Calculations on Rb₄MoS₄ [P-43m] (shear strain of +1.2% between the [110] and [001] directions) with rSCAN yield a theoretical VBM–CBM gap of 0.81 eV.
With PBEsol, we obtain for HfTi₂Cu₄Si₄ [Imm2] (+1% (010) biaxial strain) a theoretical VBM–CBM gap of 0.00 eV.
With mBJ, we obtain for Zn3InAlS6 [R3] a theoretical VBM–CBM gap of 3.14 eV.
Calculations on Y₃AlO₆ [R-3] (pressurized to 9 GPa) with PBEsol yield a theoretical VBM–CBM gap of 4.81 eV.